Computed values

r2SCAN+rVV10 gives ZnAu<sub>2</sub>SiTe<sub>4</sub> [I-42m, no. 121] an Au 5d partial density of states at the Fermi level per eV per Au atom of 0.004, a Zn 3d partial density of states at the Fermi level per eV per Zn atom of 0.00, a Si 3p partial density of states at the Fermi level per eV per Si atom of 0.00, a Te 5s partial density of states at the Fermi level per eV per Te atom of 0.00 and a Te 5p partial density of states at the Fermi level per eV per Te atom of 0.007.

DFT-r2SCAN predicts that Nb2V3B6 [Cmmm] has a Drude plasma energy ħΩ_p of 4.15 eV, a √⟨v_F²⟩ of 4.39 ×10⁵ m/s, a product of resistivity and mean free path of 13.3 ×10⁻¹⁶ Ω m², a minimum unscreened plasma frequency of 3.65 eV, a largest intraband plasma frequency of 4.40 eV and a resistivity–mean free path product along the best axis of 11.3 ×10⁻¹⁶ Ω m².

r2SCAN+U gives BaVF<sub>5</sub> [C2/c, no. 15] an electron density-of-states effective mass of 21 m0, an effective density of states for electrons at T = 300 K of 2.4e+21 per cm³, a ΔE to next CB (same spin) of 1.18 eV, a DOS effective mass m*<sub>DOS</sub> (holes) of 41 m0, a N<sub>V</sub> (300 K) of 6.5e+21 per cm³ and an E(VB) − E(VB−1) in the spin channel of the valence-band maximum of 0.27 eV.

r2SCAN+rVV10 gives NiPtTe<sub>3</sub> [R-3m, no. 166] a stiffness coefficient c<sub>11</sub> of 146 GPa, a stiffness coefficient c<sub>12</sub> of 69.2 GPa, a stiffness coefficient c<sub>13</sub> of 29.1 GPa, a stiffness coefficient c<sub>33</sub> of 50.6 GPa, a stiffness coefficient c<sub>44</sub> of 29.1 GPa and a stiffness coefficient c<sub>14</sub> of 19.6 GPa.

r2SCAN+rVV10 predicts that InGa<sub>2</sub>Se<sub>4</sub> [P-42m, no. 111] has a maximum ρλ over the transport axes of 27.0 ×10⁻¹⁶ Ω m².

DFT-r2SCAN gives ThCoBN [P4/nmm] a maximum ρλ over the transport axes of 15.6 ×10⁻¹⁶ Ω m².

DFT-r2SCAN predicts that Sc<sub>3</sub>Sn<sub>7</sub> [Cmmm, no. 65] has an average partial charge on scandium by Bader partitioning of 1.44 e and an average partial charge on tin by Bader partitioning of -0.62 e.

DFT-r2SCAN gives SrSc2Ir9 [R-3m] an average partial charge on strontium by Bader partitioning of 1.36 e, an average partial charge on scandium by Bader partitioning of 1.72 e and an average partial charge on iridium by Bader partitioning of -0.53 e.

DFT-r2SCAN predicts that Pd2MnIn [Fm-3m] has a Pd 4d partial density of states at the Fermi level per eV per Pd atom of 0.23, a Mn 3d partial density of states at the Fermi level per eV per Mn atom of 0.29, an In 5s partial density of states at the Fermi level per eV per In atom of 0.074 and an In 5p partial density of states at the Fermi level per eV per In atom of 0.53.

DFT-r2SCAN predicts that ZrVW [Imma] has a log-log slope of magnetic moment versus volume of 20.8 and a bulk modulus B of 176 GPa.

r2SCAN+rVV10 predicts that MgTe [Pm-3n] has an electron effective mass of 0.28 m0.

DFT-HSE06 predicts that RbNaMgO<sub>2</sub> [C2/c, no. 15] has a computed energy gap of 4.26 eV.